{"formula": "CsNaAg₂Se₂", "sg": "P3̄m1", "xc": "PET-MAD-S 1.6 (machine-learned potential)", "stiffness matrix element C44 [GPa]": 13.84, "Poisson's ratio (Voigt–Reuss–Hill average)": 0.291, "longitudinal sound speed in the polycrystalline material [km s⁻¹]": 3.079, "polycrystalline transverse sound velocity [km s⁻¹]": 1.672, "elastic-constant Debye temperature TD [K]": 184.9}
{"formula": "SrAl₄S₇", "sg": "C2/c", "case": "-1% uniaxial strain along [010]", "xc": "PBEsol", "calculated E_gap [eV]": 2.69}
{"formula": "Ca2ICl3", "sg": "Cm", "xc": "DD-RSH-CAM", "calculated E_gap [eV]": 7.16}
{"formula": "A15 V₃Pt", "case": "+0.75% uniaxial strain along [110]", "xc": "HISS", "electronic density of states near the Fermi level (within about 0.2 eV) [states/eV per atom]": 0.815, "total energy per atom referenced to zero strain [meV per atom]": 0.627, "uniaxial stress (tension positive) [GPa]": 2.076}
{"formula": "Fr₂WOCl₅", "sg": "I4mm", "case": "+3% biaxial strain in the (001) plane, other dimensions held", "xc": "HSE12", "total energy per atom referenced to zero strain [meV per atom]": 3.365, "mean in-plane stress σ∥ (positive = tensile) [GPa]": 0.464}
{"formula": "BaMg₂O₃", "sg": "Immm", "case": "at 4 GPa", "xc": "QSGW", "calculated E_gap [eV]": 6.38}
{"formula": "Fr₂AgGaF₆", "sg": "Fm3̄m", "case": "+1.5% biaxial strain in the (111) plane, other dimensions held", "xc": "HSE06", "remark": "without LO-TO splitting", "highest-frequency Γ mode without LO–TO splitting [cm-1]": 488}
{"formula": "Ta₃NbNi₂", "sg": "Fmm2", "xc": "r2SCAN", "mean interatomic distance between niobium and its 15 nearest neighbouring atoms [Å]": 2.985}
{"formula": "C₂INO", "sg": "P1̄", "case": "at 2 GPa", "xc": "mBJ", "calculated E_gap [eV]": 2.55}
{"formula": "BaMg₂AsBi", "sg": "P3m1", "xc": "PBEsol", "calculated Eg (direct) [eV]": 0.556}
{"formula": "YNbO₄", "sg": "Cmmm", "xc": "PBEsol", "remark": "without LO-TO splitting", "highest-frequency Γ mode without LO–TO splitting [cm-1]": 784, "observed": "YNbO4 (M fergusonite (monoclinic), C2/c): highest zone-centre phonon = 832 cm⁻¹ (Raman-active modes only, Raman spectroscopy)"}
{"formula": "Ga3NAs2", "sg": "I-4m2", "case": "+0.5% biaxial strain in the (001) plane", "xc": "r2SCAN", "atomic volume [Å³ per atom]": 18.5}
{"formula": "La2Rh2Ag", "sg": "P2/m", "case": "+1.2% biaxial strain in the (001) plane", "xc": "HSE12s", "atomic volume [Å³ per atom]": 24.2}
{"formula": "ZnAsS₃", "sg": "C2/m", "xc": "r²SCAN+D3(BJ)", "remark": "without LO-TO splitting", "highest-frequency Γ mode without LO–TO splitting [cm-1]": 427}
{"formula": "Sr₂MnPbTe₄", "sg": "P2/m", "xc": "optB88-vdW", "magnetic moment [Bohr magnetons per atom]": 0.62}
{"formula": "velikite (Cu₂HgSnS₄)", "case": "-2% uniaxial strain along [110]", "xc": "PBEsol", "remark": "without LO-TO splitting", "highest-frequency Γ mode without LO–TO splitting [cm-1]": 340}
{"formula": "Pb₂Si₃C₄Ge", "sg": "R3m", "case": "at 6 GPa", "xc": "HSEsol", "electronic density of states near the Fermi level (within about 0.2 eV) [states/eV per atom]": 0.085}
{"formula": "NbMoVCrC₂", "sg": "P4mm", "xc": "PBEsol", "electronic density of states near the Fermi level (within about 0.2 eV) [states/eV per atom]": 0.530, "VRH shear modulus G [GPa]": 161.3, "isotropic Young's modulus in the Voigt–Reuss–Hill (VRH) scheme [GPa]": 405.6, "stiffness matrix element C11 [GPa]": 478.8, "stiffness matrix element C12 [GPa]": 235.9, "stiffness matrix element C13 [GPa]": 145.6}
{"formula": "VRuIr₂O₈", "sg": "Immm", "xc": "SevenNet-0 (machine-learned potential)", "lowest Γ-point phonon frequency excluding acoustic modes (imaginary reported as negative) [cm-1]": 88.79}
{"formula": "Sr₂CaMoO₆", "sg": "C2/m", "xc": "PBEsol", "lowest Γ-point phonon frequency excluding acoustic modes (imaginary reported as negative) [cm-1]": 62.64, "⟨ε∞⟩": 4.750, "directionally averaged long-wavelength refractive index": 2.179}
{"formula": "AcScSeO₆", "sg": "P312", "xc": "r²SCAN+D3(BJ)", "electron effective mass [m_e]": 0.58}
{"formula": "AlBNP", "sg": "Pmc21", "xc": "evGW0@r²SCAN", "calculated E_gap [eV]": 1.74}
{"formula": "MgCdS₂", "sg": "P3m1", "xc": "PBEsol", "calculated E_gap [eV]": 1.87}
{"formula": "MgBeSi2As4", "sg": "I-4", "xc": "r2SCAN", "lowest Γ-point phonon frequency excluding acoustic modes (imaginary reported as negative) [cm-1]": 99.50}